Computed values

## Zn$_2$Hg$_3$CdTe$_6$ in P3m1
PET-MAD-S 1.6 (machine-learned potential) results
lowest q = 0 optical phonon frequency ν$_{opt}$ (minus sign if imaginary): 16.36 cm⁻¹
Tr(κ$_L$)/3 at 300 K: 1.294 W/mK
basal-plane (⊥ c) lattice thermal conductivity at T = 300 K: 1.432 W/mK
phonon thermal conductivity along the c-axis at 300 K: 1.019 W/mK
lattice thermal conductivity (κ$_{xx}$ + κ$_{yy}$ + κ$_{zz}$)/3 at 300 K with one isotope per element: 1.305 W/mK

## AgLaOSe in P4/nmm
HSE results
remark: without LO-TO splitting
highest optical phonon frequency at Γ: 441 cm⁻¹